* adatom of H on free-standing monolayer WS2 (2H) under 4% biaxial tension: r2SCAN+rVV10 (remark: depends on the cell's size; the same atoms are lower as another defect; not checked against measurements) neutral defect formation energy referenced to H2 gas 1.58 eV
* free-standing 2H-MoSe2 monolayer with Au at the Se site: r2SCAN+rVV10 (remark: not checked against measurements) formation energy when neutral (from fcc Au and solid Se) 3.23 eV